First-principles data

Ta2NbRe4 (space group C2/m, #12) | GGA-PBEsol | electronic DOS in a window of about ±0.2 eV centered on the Fermi energy 0.617 states/eV per atom | VRH shear modulus G 143.5 GPa | Young's modulus (Voigt–Reuss–Hill average) 372.0 GPa | Hill-averaged Poisson ratio 0.296 | vL (polycrystal) 5.235 km s⁻¹ | transverse elastic wave velocity in the polycrystal 2.817 km s⁻¹
MnRh2Ni6 (space group C2/m, #12) | SevenNet-0 (machine-learned potential) | compression modulus 193 GPa
Zr2Pt2GaAl (space group P-6m2, #187) | GGA-PBEsol | E_f -0.97 eV/atom
MoCl3 (space group Pm-3m, #221), at 1.5 GPa | MS-PBEl | electronic DOS in a window of about ±0.2 eV centered on the Fermi energy 1.133 states/eV per atom | average band velocity magnitude at EF 3.624 10⁵ m/s
BaBiCuS3 (space group Cmcm, #63) | r²SCAN (remark: doubtful) | directionally averaged hole effective mass (harmonic mean) 2.453 m0
Ni6Ga2Cd (space group C2/m, #12) | r²SCAN | E_f -0.06 eV/atom
MgRh4In3 (space group Cmmm, #65), on the lattice of MgRh4Al3 | r²SCAN | mean nearest-neighbour (NN) spacing 2.574 Å | average nearest-neighbor distance at the 8-coordinate In site 2.609 Å
NdHI2 (space group R3m, #160), on the lattice of LaHI2 | r²SCAN+D3(BJ) | magnetic moment 0.75 μ_B/atom